DFT results

formula & space group & system & theory & result & expt. \\
\hline
(331)-oriented dicobalt phosphide surface & #225 & treated as non-magnetic & DFT (PBE) & surface energy 2.1 J/m² & - \\
CH$_{4}$/MgO(001) (Ca site, ε = +2%) & - & - & PBE-D3 & distance from the site 3.03 Å; shift of the vacuum level -0.19 eV & - \\
Ba in Al16Ga17In3N36 & - & - & VASP (PBE+U) & level above the valence edge 1.374 eV; log10 of the hole capture coefficient -10.9 cm³/s; DLTS peak temperature 703 K; radiative electron capture coefficient 0.0573 10⁻¹³ cm³/s & - \\
NpAu$_{2}$In & #225 & - & PBEsol with Hubbard-I f levels & calculated gap in the Hubbard-I limit, where it is zero or a 4f level sets it 0.0 eV & - \\
wurtzite-stannite Ag$_{2}$HgSnS$_{4}$ & - & - & hybrid DFT (HSE06) & calculated least direct gap 1.03 eV & band gap = 1.32 eV (wurtzite-stannite) \\
(111)-oriented BaAl$_{2}$ surface & #227 & same orientation, cut at a different position & DFT (PBE) & surface energy 0.6 J/m² & - \\
KSrBi$_{2}$O$_{6}$ & #146 & - & DFT (r2SCAN) & volume 17 Å³ per atom & - \\
NbP2 & Cmc21 & (021) surface & DFT (r2SCAN) & surface energy 1.2 J/m² & - \\
Li2CaO2 & Pnma & - & DFT (r2SCAN) & calculated least direct gap 4.83 eV & - \\
Cu$_{2}$IBr & #129 & - & hybrid DFT (HSE06) & calculated least direct gap 2.32 eV & - \\
VZn3 & Pm-3m & - & DFT (PBE) & density 7.34 g/cm³; energy above competing phases -22 meV/atom; cohesive energy 2.23 eV/atom; states at Fermi level 0.49 per eV per atom & - \\
(10$\bar{1}$2)-oriented BaCuAs surface & #194 & - & DFT (r2SCAN) & surface energy 0.7 J/m² & - \\